At the optB86b-vdW on r2SCAN geometries level, dissolved Sc in cubic RhAl (#221) (Δμi ≤ 0 and vacancy E_f ≥ 0 as the only bounds on the rich limits, no limits from other compounds) (remark: the same calculation in r2SCAN missed its lab check; may not be converged with the cell's size; this route is in doubt) shows an equilibrium activation energy for diffusion by the Rh vacancy mechanism, relative to its most stable site (Rh-rich limit) of 9.26 eV and an activation energy for Rh-vacancy-mediated diffusion at equilibrium under Al-rich conditions, referenced to the most stable site of 4.06 eV.